beta-Ga2O3, Zn_Ga-Hf_Ga pair, charge +1, spin 1/2, on the Ga site with 4 O at a mean 1.84 Å and the Ga site with 6 O at a mean 2.00 Å, about C1 symmetry, nucleus: O with 2 Ga at 1.90 to 2.02 Å and 1 Zn at 1.98 Å, with the most spin by HSE06 hybrid DFT => isotropic ¹⁷O hyperfine coupling a -72.8 MHz, axial ¹⁷O hyperfine coupling b (A∥ = a + 2b) -108 MHz, quadrupole coupling eQVzz/h of ¹⁷O -9.23 MHz, field-gradient asymmetry η 0.35, net spin on the atom (in its Voronoi cell) 0.691 electrons, net s spin on the atom (in its PAW sphere) 0.014 electrons
gallium phosphide GaP, H_i-O_P pair, charge 0, atom: P with 4 Ga at 2.33 to 2.35 Å, 3.1 Å from the defect by HSE06 ΔSCF on r2SCAN geometries (remark: such values missed their lab check, which had only other elements; one k-point can split like atoms by about 0.3 eV) => core-level P 2p binding-energy shift (relative to the perfect crystal) -0.14 eV
addition reaction MoO2Cl2 + H2S → MoO(OH)(SH)Cl2 in the gas phase by PW6B95-D3(BJ)//ωB97X-D3(BJ) (remark: not checked against measurements) => activation enthalpy at 298 K (from separated reactants, singlet path) 82.0 kJ/mol
the reaction Al(CH3CH(CH2)CH3)F* → AlF* + CH3CH(CH2)CH3* on Al-terminated NiAl(100) by harmonic transition-state theory on rev-vdW-DF2 (remark: this method missed its lab check on barriers; the saddle has no imaginary mode on a rigid slab; the barrier may be too low, as DFT didn't follow the whole path) => log10 of the forward rate constant in s⁻¹ (200 °C) 8.8, log10 of the forward rate constant in s⁻¹ (300 °C) 9.4, log10 of the forward rate constant in s⁻¹ (400 °C) 9.9, log10 of the backward rate constant in s⁻¹ (300 °C, per site at unit coverages) 5.6
amorphous In-Ga-Zn-O (In:Ga:Zn = 3:2:1), Ga atom (bonded to 4 O; to 5 O without the defect; 3.90 Å from the defect) at an O vacancy holding one H (charge -1; as H on metal; the missing O was bonded to 2 In and 2 Ga; nearest metals Ga at 1.7 Å, Ga at 1.9 Å, In at 2.9 Å, In at 3.4 Å and In at 3.4 Å) by r2SCAN meta-GGA (remark: not checked against measurements; a learned potential made the glass; it may ionize in a larger cell; metals trap two of the electrons, and in HSE06 such forms are almost never as stable as charge +1; includes a lasting rearrangement of the glass; without the cell's charged background, about 0.2 eV higher per unit of positive charge; with the core hole its sign may differ) => initial-state Ga 1s binding-energy shift (relative to its element's mean in the defect-free film) 0.46 eV, initial-state Ga 1s binding-energy shift (relative to the same atom without the defect) 0.55 eV
4H-SiC, Sc_Si-P_C pair, 4H polytype, charge +1, spin 1/2, on the quasi-cubic site of C and the quasi-cubic site of Si, about Cs symmetry, nucleus: C with 3 Si at 1.86 to 1.91 Å and 1 Sc at 2.14 Å, with the most spin by r2SCAN on HSE06 geometries => net spin on the atom (in its Voronoi cell) 0.535 electrons
bare rutile GeO2(110), ordered monolayer of the sulfonic acid C8H18O3S (R-SO3H → RSO3* + H*, R = octyl, H* on a surface anion), 3.74 molecules per nm², 2 per cell by BEEF-vdW on rev-vdW-DF2 geometries (remark: this kind of calculation missed its lab check; sensitive to the slab's thickness; such changes were mostly too negative) => change in work function on coating (the step in the vacuum level, with no band bending) -1.50 eV
isolated CH4 molecule on an unsupported 1H-MoS2 monolayer containing a one-ring hole (three Mo columns and three S columns removed), chemisorbed by HSE06-D3(BJ) on r2SCAN+rVV10 geometries (remark: one such state, which may not be the lowest) => size of the largest atomic moment that opposes the main one (in its PAW sphere) 0.77 μB, size of the largest atomic moment (in its PAW sphere) 0.77 μB, calculated gap between the filled and empty levels at Γ (in a periodic sheet of 72 atoms) 0.94 eV
amorphous Ga-Zn-O with Ga:Zn = 2:1, O atom (bonded to 2 Ga and 1 Zn; 3.02 Å from the defect) at an O vacancy (charge 0; the missing O was bonded to 2 Ga and 1 Zn; nearest metals Zn at 1.3 Å, Ga at 1.6 Å, Ga at 2.8 Å, Ga at 3.2 Å and Ga at 3.5 Å) by LAK on r2SCAN geometries (remark: such values missed their lab check; a learned potential made the glass; includes a lasting rearrangement of the glass) => quadrupole coupling C_Q of ¹⁷O 3.76 MHz
anatase TiO2 (I41/amd) containing 1.8×10²¹ cm⁻³ substitutional F on O sites (3.12% site fraction), periodic array of neutral dopants, at the undoped r2SCAN lattice, no spin-orbit coupling by TASK on r2SCAN geometries (remark: not checked against measurements) => shift of the valence band edge on doping (aligned at the host's cores) -0.102 eV, spectral weight kept by the valence band edge 95 %, share of the valence band edge on F 0.1 %, shift of the conduction band edge on doping (aligned at the host's cores) 0.062 eV, spectral weight kept by the conduction band edge 99 %, share of the conduction band edge on F 0.0 %
layered hexagonal (held flat) BeO with Zn on 16.7% of the cation sites, stress-free, one quasi-random Be40Zn8O48 cell by r2SCAN+rVV10 => mean Bader charge of Be 1.76 e, mean Bader charge of Zn 1.31 e, mean Bader charge of O -1.69 e
hydroxylated α-Al2O3(0001), with 15.3 bridging OH per nm², surface O atom (bonded to H and Al, and to Ta of the adsorbate; donating 2 H bonds to O; 0.3 Å above the adsorbate-free surface's top heavy atom) beside intact adsorbed Ta(OEt)5, coverage 0.73 per nm² by r2SCAN on r2SCAN+rVV10 geometries => Bader charge of O (ground state) -1.46 e, Bader charge of O (with the core hole, counting its charge) -0.91 e
interstitial O at the (114)[1-10] symmetric tilt grain boundary in C11b WSi2, one solute atom per 0.82 nm² by RPBE (remark: not checked against measurements) => Rice-Wang change in the work of separation per solute atom (negative if embrittling) (solute left where the cleavage finds it) -2.28 eV
aluminum nitride AlN, Zr_Al-Zr_Al pair, charge -2, atom: Zr with 5 N at 2.10 to 2.64 Å, part of the defect by r2SCAN ΔSCF (remark: such values missed their lab check, which had only other elements; less sure, as charge may have moved towards the hole) => core-level Zr 3d binding-energy shift (relative to Zr on Al's site at charge +1) -4.91 eV, final-state (screening) part of the Zr 3d shift (relative to Zr on Al's site at charge +1) -0.92 eV
bond cleavage in Mo(NH3)P(PF3)3* yielding Mo(NH3)(PF3)3* and P* on the Mo/N-terminated (001) facet of β-phase Mo2N by harmonic transition-state theory on optB88-vdW//rev-vdW-DF2 (remark: the same calculation in rev-vdW-DF2 missed its lab check on barriers; the barrier may be too low, as DFT didn't follow the whole path) => log10 of the forward rate constant in s⁻¹ (200 °C) 9.5, log10 of the forward rate constant in s⁻¹ (300 °C) 9.9, log10 of the forward rate constant in s⁻¹ (400 °C) 10.2, log10 of the backward rate constant in s⁻¹ (300 °C, per site at unit coverages) 4.6
α-cristobalite SiO2 (101) with silanol number αOH = 4.9 nm⁻² (single silanols), C atom (in C3NiO3; bonded to O and Ni; one of 3 alike) of the adsorbed product of the step Ni(CO)4 → Ni(CO)3* + CO, coverage 0.61 per nm² by r2SCAN on r2SCAN+rVV10 geometries (remark: the product may have lower forms; less sure, as electrons probably drifted into a level that the hole pulls down) => Bader charge of C (with the core hole, counting its charge) 0.47 e, adsorbate's gain of Bader electrons with the core hole (which overstates the charge transfer) 0.10
Ge, Bi_Ge-As_Ge pair, net spin 1 μB at charge +1 and 0 μB at charge 0 by HSE06 hybrid DFT (remark: one charge is never the lowest (negative U); it has rearranged away from the named sites; the carrier changes its orbital on the way; one vibration describes it poorly; such barriers missed their lab check, and real ones can be far lower) => classical capture barrier from the configuration-coordinate curves (hole capture at charge 0) 0.13 eV
the reaction AlH3(N(CH3)3)* → AlH3* + N(CH3)3* on Al/Sc-terminated Al3Sc(111) precovered with 3.4 N(CH3)2 per nm², 1.16 nm² cell by RPBE//rev-vdW-DF2 (remark: the layer rearranges into a higher form than its reference, and a lower one may exist; an adsorbed state may be short-lived; only an estimate, as no saddle converged; the reactant is unbound in this method, so this means little) => activation barrier from the adsorbed reactant 0.27 eV
rhombohedral LaAlO3, Sr_La-Hf_Al pair, in its lowest form at each charge by HSEsol (remark: rough, as the host's stress is far from linear; one charge would lose its carrier to a band; not checked against measurements) => pressure coefficient of the transition level's height above the valence band (+2/+1) -6 meV/GPa, pressure coefficient of the transition level's depth below the conduction band (+2/+1) -5 meV/GPa
amorphous In-Ga-Zn-O (In:Ga:Zn = 1:4:1), Ga atom (with a share of the trapped electrons; neighbours O at 1.88, 1.89 and 1.97 Å; nearest metal Zn at 2.33 Å; 3.94 Å from the defect) at interstitial H (charge -1; as a hydroxyl; nearest metals Zn at 2.4 Å, Ga at 2.5 Å, Zn at 2.6 Å, Ga at 2.6 Å and In at 3.1 Å) by LAK ΔSCF on r2SCAN geometries (remark: not checked against measurements; a learned potential made the glass; metals trap two of the electrons, and in HSE06 such forms are almost never as stable as charge +1; includes a lasting rearrangement of the glass; without the cell's charged background, about 0.2 eV higher per unit of positive charge) => core-level Ga 2p binding-energy shift (relative to its element's mean in the defect-free film) -0.77 eV
gaseous InMe2(NHMe), name: dimethyl(methylamido)indium by binary-encounter-Bethe (BEB) theory on G0W0 levels//ωB97X-D3(BJ) (remark: not checked against measurements) => electron energy at the peak of the ionization cross section 73 eV
OH adsorbed on Si(111), with one OH on each top Si atom, coverage 0.87 per nm², intact by rev-vdW-DF2//r2SCAN+rVV10 (remark: not checked against measurements; an idealized termination; a bond of the surface opens) => adsorption energy (negative if bound) -2.80 eV
aqueous cleavage of the Hf-O bond of Hf(OH)3-OAl(OH)2(H2O) (a cluster model of doped or mixed HfO2) by F⁻, 3 further explicit waters, etchant at 1 mol/L, a path on which the metal first binds the new group by LC-ωPBE-D3(BJ)/SMD//B3LYP-D4 (remark: this method missed its lab check; includes the metal's uptake of water; the metal may hold too few waters; forms with a further bridge, which can be much lower, were left out) => Gibbs energy of the second transition state relative to the separated reactants (Hf-O breaks, 25 °C) -38.3 kJ/mol
amorphous In-Ga-Zn oxide (In:Ga:Zn = 2:3:1), O atom (bonded to 2 In and 1 Ga; 2.55 Å from the defect) at an O vacancy (charge +2; the missing O was bonded to 2 In, 1 Ga and 1 Zn; nearest metals In at 2.3 Å, Zn at 2.3 Å, In at 2.9 Å, Ga at 2.9 Å and Ga at 3.4 Å) by r2SCAN meta-GGA (remark: not checked against measurements; a learned potential made the glass; without the cell's charged background, about 0.2 eV higher per unit of positive charge; with the core hole its sign may differ) => initial-state O 1s binding-energy shift (relative to its element's mean in the defect-free film) 0.15 eV, initial-state O 1s binding-energy shift (relative to the same atom without the defect) 0.26 eV
gallium-doped ZrO2, antipolar orthorhombic phase (Pbca), 6.25% of cation sites doped, 1.56% of oxygen sites vacant as compensation, clamped to the polar phase's (001) plane at +1% biaxial strain, in its own lowest orientation, one quasi-random Zr30Ga2O63 cell by DFT-LDA (remark: not checked against measurements) => energy relative to the polar Pca21 film -0.3 meV per formula unit
clean (-111) face of HfO2 in the monoclinic phase, surface Hf atom (bonded to 6 O, and to As of the adsorbate; 1.1 Å below the adsorbate-free surface's top heavy atom) beside intact adsorbed AsH3, coverage 0.76 per nm² by HSE06 ΔSCF on r2SCAN+rVV10 geometries (remark: its lab check passed, but had no case like this; less sure for a transition metal in a compound) => core-level Hf 4f7/2 binding-energy shift (relative to the substrate's own line) 0.21 eV
bare anatase TiO2(101), Cl atom (bonded to Si) of intact adsorbed SiHCl3, coverage 0.86 per nm² by PBEsol ΔSCF on r2SCAN+rVV10 geometries (remark: its lab check passed, but had no case like this; at best metastable, as a reacted form is lower) => core-level Cl 2p3/2 binding energy (from the vacuum level of the adsorbate-free surface, calibrated to one measured line) 206.07 eV
3-atom Zn cluster on clean TiSi2(001) in the C54 structure, lowest form found, including any reaction with the surface by r2SCAN+rVV10 (remark: this method missed its lab check; may include a change of the surface itself; it reacts with the surface, and a lower structure may well be missing; the thin slab distorts; the surface is metastable, as it has a lower form) => binding energy per atom against isolated adatoms (positive if bound) -0.16 eV
AlSb (F-43m) with Mg on 6.25% of the Al sites (1.1×10²¹ cm⁻³), periodic array of neutral dopants, at the undoped r2SCAN+rVV10 lattice, no spin-orbit coupling by LAK on r2SCAN geometries (remark: the same calculation in HSE06 missed its lab check) => calculated change in the band gap (undoped host with as many holes in jellium) 0.028 eV, optical effective mass (undoped host with as many holes in jellium) 0.449 m_e, unscreened plasma energy (undoped host with as many holes in jellium) 1.81 eV
amorphous In-Ga-Zn-O (In:Ga:Zn = 1:2:1), O atom (bonded to 2 In and 1 Ga; 2.66 Å from the defect) at interstitial H (charge -1; as H on metal; nearest metals Ga at 1.6 Å, Ga at 1.8 Å, Ga at 2.8 Å, In at 3.0 Å and Ga at 3.2 Å) by HSE06 on r2SCAN geometries (remark: such values missed their lab check; a learned potential made the glass; usually not the lowest form at this charge) => quadrupole coupling C_Q of ¹⁷O 3.92 MHz
substitutional carbon (C_O) with additional hydrogen near the a-HfO2/a-InGaZnO4 heterointerface, 1.0 Å into the amorphous InGaZnO4 from interface 2 by HSE06 hybrid DFT (remark: one site in one model; the passivant doesn't stay bonded at the defect; includes a wider rearrangement of the stack; not checked against measurements) => binding energy (positive if bound) relative to a free H atom (charge +4 before and after) 1.71 eV
the gas-phase protolysis Ir(acac)(cod) + HCOOH → Ir(HCOO)(cod) + Hacac, Hacac: acetylacetone (enol), acac: acetylacetonate, cod: 1,5-cyclooctadiene by transition-state theory with Eckart tunneling on ωB97M-V//ωB97X-D3(BJ) (remark: this method missed its lab check on rates) => log10 of the reaction probability per collision (100 °C, high-pressure limit) -6.2, log10 of the reaction probability per collision (200 °C, high-pressure limit) -5.6, log10 of the reaction probability per collision (300 °C, high-pressure limit) -5.6, log10 of the reaction probability per collision (400 °C, high-pressure limit) -5.6